Calculated properties

| crystal | space group | functional | result | expt. |
|---|---|---|---|---|
| monoclinic C9H8N2 | Pc, No. 7 | r2SCAN+rVV10 shifted to the HSE06 gap | refractive index at 589 nm approximately along c* 1.61; real part of the refractive index at 589 nm with the electric field 5° off the a axis 1.94; refractive index along the b axis at 589 nm 1.95 | - |
| orthorhombic C6H7ClO3 | Pnma, No. 62 | r2SCAN+rVV10 shifted to the HSE06 gap | refractive index for 589 nm light polarised parallel to the a-axis 1.87; refractive index along the b axis at 589 nm 1.51; refractive index along the c axis at 589 nm 1.94 | - |
| monoclinic C10H6N4O4S2 | P21/c, No. 14 | r2SCAN+rVV10 shifted to the HSE06 gap | refractive index for 589 nm light polarised parallel to the a-axis 2.09; refractive index along c* at a wavelength of 589 nm 2.53; refractive index along the b axis at 589 nm 3.77 | - |
| monoclinic tantalum oxide Ta2O5 | C2/m, No. 12 | r2SCAN+rVV10 shifted to the HSE06 gap | refractive index along the b axis at 589 nm 2.04; refractive index for 589 nm light polarised parallel to the a-axis 2.05; refractive index along the c axis at 589 nm 2.34 | Ta2O5 (phase not stated): refractive index 2.28 (at 400 nm), refractive index 2.27 (at 488 nm) |
| monoclinic lead manganese chloride PbMnCl6 | C2/c, No. 15 | r2SCAN+U+rVV10 shifted to the HSE06 gap | principal index of refraction at λ = 589 nm with vibration direction 14° from c 2.64; real part of the refractive index at 589 nm with the electric field 17° off the a axis 2.79; refractive index along the b axis at 589 nm 3.08 | - |
| triclinic C20H16N6O8S2 | P-1, No. 2 | r2SCAN+rVV10 shifted to the HSE06 gap | n (λ = 589 nm, E at 45° to b) 1.60; real part of the refractive index at 589 nm with the electric field 18° off the a axis 2.08; principal index of refraction at λ = 589 nm with vibration direction 12° from c 2.35 | - |
| NaCuZrCl6 | P-31c | r2SCAN+rVV10 shifted to the HSE06 gap | n(E ⊥ c) at 589 nm 2.08; refractive index along the c axis at 589 nm 1.89 | - |
| monoclinic copper plutonium tin sulfide CuPuSnS3 | P21/m, No. 11 | r2SCAN shifted to the HSE06 gap | refractive index at 589 nm approximately along c* 3.00; real part of the refractive index at 589 nm with the electric field 6° off the a axis 3.45; refractive index along the b axis at 589 nm 3.47 | - |